{"compound": "Si₂N₂O", "space_group": "Cmc2₁, #36", "system": "nearest-neighbor Al_Si–N_O pair, charge 0, spin 1, about C1 symmetry, nucleus: N with 2 Si at 1.69 Å and 1 Al at 1.79 Å, 2.89 Å from the atom with the most spin, mean of 2 alike", "method": "hybrid DFT (HSE06)", "¹⁴N principal hyperfine coupling constant (smallest in magnitude) [MHz]": 1.84, "¹⁴N HFC principal value A_ii (second largest in magnitude) [MHz]": 1.95, "principal ¹⁴N hyperfine coupling constant of largest magnitude [MHz]": 6.40, "part of the ¹⁴N hyperfine constant a_iso due to core-electron spin polarization [MHz]": -1.34}
{"compound": "β-Si3N4(0001) with 6.0 NH2 and 6.0 NH per nm²", "system": "etch step (*N)SiF3 + HF(g) + HF(g) → *NH + HF(g) + SiF4(g) (HF breaking the last Si-N back bond, with a second HF as the proton's relay; once the site has reacted with 2 HF; the site also has a dative bond), 1.50 nm² cell", "method": "ωB97M-V//r2SCAN+rVV10 with a CCSD(T) cluster correction", "remark": "not checked against measurements; the reference surface relaxed to a lower form", "energy of the separated products relative to the separated reactants [eV]": -0.72, "energy change from the separated reactants to the products as adsorbed, desorption not included [eV]": -1.92, "desorption energy (E_des) of both product molecules [eV]": 1.20}
{"compound": "COOH adsorbed on Mo(321) with an I precoverage of 5.4 nm⁻²", "system": "1.11 nm² surface supercell", "method": "optB88-vdW//rev-vdW-DF2", "remark": "the same calculation in rev-vdW-DF2 missed its lab check on clean surfaces", "formation energy (gas-phase references: H₂O, CH₄, H₂) [eV]": 1.37, "adsorption energy relative to that on the clean surface (positive = destabilized) [eV]": 1.05}
{"compound": "monoclinic ZrO₂", "system": "nearest-neighbor La_Zr–V_O pair, charge 0, spin 1/2, on the O site with 3 Zr at a mean 2.09 Å, about C1 symmetry, nucleus: Zr with 6 O at 2.03 to 2.28 Å, with the most spin", "method": "hybrid DFT (HSE06)", "remark": "hardly checked against measurements for such a metal; much of the isotropic part may be the PAW potential's error; the isotropic part is numerically unsure by about 3 MHz; the orbital term is left out, and may be large; the isotropic part lacks core polarization", "⁹¹Zr hyperfine interaction tensor eigenvalue closest to zero [MHz]": -36.6, "⁹¹Zr hyperfine interaction tensor eigenvalue of second-largest magnitude [MHz]": -41.5, "largest-magnitude principal value of the ⁹¹Zr hyperfine tensor [MHz]": -82.8}
{"compound": "gas-phase conversion of HfCl₄ to Hf(PH₂)Cl₃ via protonolysis by PH₃ with release of HCl", "method": "CCSD(T)//ωB97X-D3(BJ)", "remark": "the same calculation in ωB97M-V missed its lab check on activation energies; its basis overbinds saddles with such heavy atoms, so the barrier is probably too low", "activation enthalpy at 298 K relative to the separated reactants on the singlet surface [kJ mol⁻¹]": 149.9}
{"compound": "amorphous multicomponent oxide with In, Ga and Zn cations in a mole ratio of 5:1:3", "system": "O atom (neighbours Ga at 2.00 Å (which has 6 O), In at 2.14 Å (6 O), In at 2.19 Å (6 O), In at 2.25 Å (5 O)), quenched structure 6, no defects, broadening of 1 eV, energy axis shifted so the ZnO peak matches experiment", "method": "r2SCAN with a full core hole", "remark": "such values missed their lab check; a learned potential made the glass", "O K-edge absorption onset at a cross section of 0.25 Mb [eV]": 531.85, "centroid energy of the O K-edge absorption spectrum between 528 and 548 eV [eV]": 538.67, "O K-edge XAS peak position (1st of 3 peaks) [eV]": 533.4, "O K-edge NEXAFS peak energy (2nd peak out of 3) [eV]": 538.2, "photon energy at the 3rd of 3 O K-edge absorption maxima [eV]": 540.7}
{"compound": "MgZnSe₂", "space_group": "P4̄m2, #115", "system": "Te_Se defect, atomically ordered alloy", "method": "hybrid DFT (HSE06)", "remark": "a charge may not be stable; the host's gap may be too narrow", "(+2/0) thermodynamic transition level above the valence band edge [eV]": 0.04, "(+2/0) thermodynamic transition level below the conduction band edge [eV]": 2.91}
{"compound": "low quartz (SiO₂)", "system": "nearest-neighbor Zr_Si–Naᵢ pair, 0 charge state, S = 1/2, symmetry close to C1", "method": "hybrid DFT (HSE06)", "remark": "this charge is never the stable one", "total spin population on the Na atoms [electrons]": 0.00, "total spin population on the O atoms [electrons]": 0.28, "total spin population on the Si atoms [electrons]": 0.03, "total spin population on the Zr atoms [electrons]": 0.69}
{"compound": "TiSi2", "space_group": "Cmcm", "system": "dissolved Pd, rich limits set by the pure elements or spontaneous vacancies, ignoring other compounds", "method": "RPBE on r2SCAN geometries", "remark": "not checked against measurements", "Ti-rich equilibrium activation enthalpy of interstitial diffusion, with its most stable site as the zero of energy [eV]": 5.22, "Si-rich equilibrium activation enthalpy of interstitial diffusion, with its most stable site as the zero of energy [eV]": 4.53}
{"compound": "amorphous In-Ga oxide (In:Ga = 3:1)", "system": "O atom (bonded to 3 In at 2.06 to 2.13 Å), defect-free, quenched sample 6", "method": "LAK on r2SCAN geometries", "remark": "such values missed their lab check; a learned potential made the glass", "¹⁷O quadrupole coupling constant (C_Q) [MHz]": 4.25}
{"compound": "amorphous ternary oxide containing indium and zinc in a mole ratio of 1 to 2", "system": "Zn atom (bonded to 5 O; to 4 O without the defect; 3.45 Å from the defect) at an O vacancy holding one H (charge -1; as H on metal; the missing O was bonded to 2 In and 2 Zn; nearest metals In at 1.9 Å, Zn at 2.1 Å, Zn at 2.1 Å, In at 2.2 Å and Zn at 3.5 Å)", "method": "HSE06 on r2SCAN geometries", "remark": "such values missed their lab check; a learned potential made the glass; it may ionize in a larger cell; metals trap two of the electrons, and in HSE06 such forms are almost never as stable as charge +1", "C_Q(⁶⁷Zn) [MHz]": -18.3}
{"compound": "amorphous Al₂O₃ film on amorphous In₃GaZn₂O₈", "system": "O atom (bonded to 1 H at 0.99 Å, 1 Al at 1.94 Å and 1 In at 2.27 Å; bonded to the added H; 0.6 Å into the amorphous In3GaZn2O8 from the interface) at an In vacancy with added H (charge 0; 1.7 Å into the amorphous In3GaZn2O8 from the interface) in a stack", "method": "hybrid DFT (HSE06)", "remark": "one small model of the interface", "ground-state IAO charge of O [e]": -0.85}
{"compound": "clean (001) surface of germanium with 2×1 periodicity", "system": "reaction B(CH3)3(g) → B(CH3)2* + CH3* (dissociative adsorption; the two halves go to the two atoms of one dimer) at whichever two nearby dimer atoms give the lowest path (bare Ge and bare Ge), surface cell area 2.56 nm²", "method": "HSE06-D3(BJ)//r2SCAN+rVV10", "remark": "r2SCAN+rVV10 missed its lab check on barriers", "surface reaction barrier from the adsorbed reactant, E_act [eV]": 0.57, "transition-state energy relative to the separated reactants [eV]": 0.01, "reverse barrier height E_b,rev [eV]": 1.28, "maximum uphill energy along the reaction pathway, from any state to any later one [eV]": 0.57}
{"compound": "monoclinic HfO₂", "space_group": "P2₁/c, #14", "system": "nearest-neighbor N_O–Sc_Hf pair, charge +1, spin 1/2, on the O site with 3 Hf at a mean 2.08 Å, about C1 symmetry, nucleus: O with 3 Hf at 2.05 to 2.11 Å, 2.72 Å from the atom with the most spin", "method": "hybrid DFT (HSE06)", "l = 1 component of the spin population in the atom's PAW sphere [electrons]": 0.023}
{"compound": "ZrO₂ (polar orthorhombic, No. 29) doped with Gd on 12.5% of cation sites and F on 6.25% of anion sites", "system": "no applied stress, one quasirandom Zr₂₈Gd₄O₆₀F₄ supercell, single-domain homogeneous reversal, Pbcm-mediated, O crossing from one side of the cation planes to the other", "method": "DFT (PBEsol)", "remark": "not checked against measurements", "polarisation switching barrier [meV per formula unit]": 127.4, "energy of the switched state relative to the initial state, with the dopant sites unchanged [meV per formula unit]": 4.0, "spontaneous polarization P_s (half the switched charge along c) [μC/cm²]": 63.2}
{"compound": "clean InP(110) surface after uptake of 5.4 Br atoms/nm²", "system": "reaction Br(g) → Br(surface), surface unit cell of 1.47 nm²", "method": "HSE06//r2SCAN+rVV10", "remark": "r2SCAN+rVV10 missed its lab check on metals; a rebuilt layer, which a real surface needn't reach", "average reaction energy from zero to this coverage [eV]": -2.62}
{"compound": "amorphous ternary oxide containing gallium and zinc in a mole ratio of 1 to 5", "system": "O atom (bonded to 2 Ga; to 2 Ga and 1 Zn without the defect; 3.12 Å from the defect) at interstitial H (charge -1; as a hydroxyl; nearest metals Ga at 2.4 Å, Zn at 2.6 Å, Zn at 2.7 Å, Zn at 2.8 Å and Zn at 2.8 Å)", "method": "DFT (r2SCAN)", "remark": "such values missed their lab check; a learned potential made the glass; metals trap two of the electrons, and in HSE06 such forms are almost never as stable as charge +1; includes a lasting rearrangement of the glass; the sign means little, as η is near 1", "¹⁷O quadrupole coupling constant (C_Q) [MHz]": -5.22, "η_Q": 0.93}
{"compound": "bare W(110) surface", "system": "reaction NH2* → NH* + H* (ligand's decomposition on a metal; following NH3 → NH2* + H), surface cell area 1.13 nm²", "method": "r2SCAN+rVV10", "ZPE correction to the barrier [eV]": -0.20, "zero-point energy correction to the reaction energy [eV]": -0.15}
{"compound": "tetragonal MoSi₂(110)/graphene-bilayer coincidence interface with B replacing Si", "system": "solute at the most compressed Si position (substitutional), 0.71 nm² per solute, 4:13 matched surface cells, 13.9° in-plane twist, 2.1% and 1.8% strain on graphene", "method": "r2SCAN+rVV10", "remark": "not checked against measurements; an idealized interface, with no sites tried inside the graphene", "energy of the segregated solute minus that of the solute on a substitutional site in bulk MoSi₂ [eV]": 0.02}
{"compound": "amorphous InGaZnO₄ surface with 6.9 OH groups per nm²", "system": "band of the scissor of SiH2 bonded to two O (mixed with the bend of OH bonded to Ga and In; one mode per cell) at the reacting site after the step O-SiH2(NEt2)* + H2O → O-SiH2(OH)* + HNEt2 (earlier: SiH2(NEt2)2 binds at O-H and loses NEt2 as HNEt2), 1.2 nm² supercell", "method": "rev-vdW-DF2", "remark": "such values missed their lab check in r2SCAN+rVV10; one small patch, and a learned potential made the glass; the product may have lower forms", "harmonic frequency [cm-1]": 996}
{"compound": "rhombohedral Bi₂Te₃", "system": "Siᵢ defect", "method": "HSE06 + a hydrogenic model with r2SCAN's band mass", "remark": "a lower state may be missing; spin-orbit coupling matters here, and is left out; this method missed its lab check", "(+2/+1) thermodynamic transition level above the valence band edge [eV]": 0.86, "(+2/+1) thermodynamic transition level below the conduction band edge [eV]": 0.00, "(+1/0) thermodynamic transition level above the valence band edge [eV]": 0.86, "(+1/0) thermodynamic transition level below the conduction band edge [eV]": 0.00}
{"compound": "amorphous Al₂O₃ with 7.2 F atoms/nm²", "system": "surface Al atom (bonded to F and 3 O; 1.6 Å below the adsorbate-free surface's top heavy atom) beside intact adsorbed H2O2, areal coverage of 0.90 per square nanometer", "method": "r2SCAN ΔSCF on r2SCAN+rVV10 geometries", "remark": "its lab check passed, but had no case like this; one small patch, and a learned potential made the glass; the surface is metastable, as it has a lower form; its calibration, in a metal, may not carry over; a bond of the surface opens", "binding energy E_b of the aluminum 2p3/2 level with respect to the vacuum level of the surface without adsorbates (calibrated to one measured line) [eV]": 81.07}
{"compound": "InN", "system": "B_In defect, q = +1, S = 1/2, B relaxed off-site, no electron-phonon scattering, defect density 1e20 cm⁻³", "method": "HSE06 (partly with r2SCAN force constants) + T-matrix and Boltzmann transport", "remark": "the same calculation in r2SCAN missed its lab check on dopants that give free carriers; the defect's scattering is probably a little low; leaves out scattering by the defect's spin or reorientation; from a small supercell, whose images affect the defect strongly", "mean phonon-defect scattering rate at 0.5 THz (force-constant perturbation only) [ns⁻¹]": 0.030, "mean phonon-defect scattering rate at 1 THz (force-constant perturbation only) [ns⁻¹]": 0.49, "mean phonon-defect scattering rate at 1.5 THz (force-constant perturbation only) [ns⁻¹]": 3.0, "mean phonon-defect scattering rate at 2 THz (force-constant perturbation only) [ns⁻¹]": 14, "mean phonon-defect scattering rate at 3 THz (force-constant perturbation only) [ns⁻¹]": 67, "mean phonon-defect scattering rate at 4 THz (force-constant perturbation only) [ns⁻¹]": 72}
{"compound": "fivefold site on the (011̄2) surface of GaF₃", "system": "ligand transfer F* + BBr3 → Br* + BFBr2, which hands Br to a top Ga atom (originally bonded to 5 F), surface unit cell of 2.01 nm²", "method": "ωB97M-V//r2SCAN+rVV10", "remark": "r2SCAN+rVV10 missed its lab check on barriers; a lower path may exist; a more strongly bound state lies off this path; the saddle may be that of another motion", "effective barrier including desorption, defined as the largest rise from any state to a later state [eV]": 0.36}